{"compound": "vacuum-separated Hf₀.₅Zr₀.₅O₂ (001) slab containing 8 cation planes and constructed from the non-centrosymmetric orthorhombic structure (space group Pca2_1)", "system": "clean slab, c as the polar axis, Hf layers alternating with Zr layers, sides named by the initial, as-cut polarization", "method": "r2SCAN+rVV10", "remark": "not checked against measurements; the film left that phase as it relaxed, and what it became depends on the search", "slab energy in excess of the bulk crystal divided by the total area of both surfaces [J m⁻²]": 1.791, "energy difference E − Em (m: bulk monoclinic P21/c phase) [meV per cation]": 408.8, "difference in vacuum energy level, positively poled face minus negatively poled face [eV]": 0.00}
{"compound": "a free-standing (101) film of 6 cation layers cut from polar orthorhombic (Pmn21) HfO2", "system": "indexed on a 3.4 × 5.1 × 3.8 Å cell, with 1 H2O taken up on each face per 26 Å² cell, faces named by its polarization as cut", "method": "r2SCAN on r2SCAN+rVV10 geometries", "remark": "not checked against measurements; the film left that phase as it relaxed, and what it became depends on the search", "slab energy in excess of the bulk crystal and free H₂O at 0 K, divided by the total area of both surfaces [J m⁻²]": 0.291, "total energy referenced to the bulk monoclinic (P21/c) crystal and isolated H₂O molecules at T = 0 K [meV per cation]": 204.3}